{"formula": "ordered In₀.₅Al₁.₅O₃", "sg": "R3", "case": "neutral missing In atom (VIn), 40-atom supercell, elemental reference states", "xc": "SevenNet-0 (machine-learned potential)", "energy of formation [eV]": 6.7}
{"formula": "Ta₆C₂N", "sg": "P312", "case": "neutral missing C atom (VC) (site 1 of 2), 27-atom supercell, elemental reference states", "xc": "PET-OMAD-S (machine-learned potential)", "energy of formation [eV]": 2.4}
{"formula": "AlP (aluminium phosphide)", "sg": "Imm2", "case": "neutral P antisite on the Al site (PAl), in-plane strain: -1% biaxial, plane: (110), cell size: 32 atoms, μ_Al at the Al-rich limit", "xc": "PBE", "remark": "doubtful: it includes the strain energy of another functional's geometry", "energy of formation [eV]": 4.3}
{"formula": "TlBiSeTe", "sg": "R3m", "case": "neutral missing Se atom (VSe), 28-atom supercell, elemental reference states", "xc": "WC", "remark": "doubtful", "energy of formation [eV]": 1.9}
{"formula": "ordered MoS₀.₅Se₁.₅", "sg": "P3m1", "case": "neutral interstitial Li (Liᵢ), 24-atom supercell, elemental reference states", "xc": "r2SCAN", "remark": "doubtful: it includes the strain energy of another functional's geometry", "energy of formation [eV]": -0.5}
{"formula": "alpha-BaSnP₂O₈", "case": "neutral missing O atom (VO) (site 2 of 3), 36-atom supercell, elemental reference states", "xc": "r²SCAN+rVV10", "energy of formation [eV]": 4.3}
{"formula": "La-Th-Zn compound LaTh₃Zn₂", "sg": "Fmm2", "case": "neutral missing Zn atom (VZn), 24-atom supercell, elemental reference states", "xc": "r²SCAN+D3(BJ)", "energy of formation [eV]": 1.3}
{"formula": "Mg3ZnIn2", "sg": "P-62m", "case": "neutral In vacancy, 36-atom cell, from the pure elements", "xc": "RPBE", "remark": "doubtful: it includes the strain energy of another functional's geometry", "energy of formation [eV]": 0.2}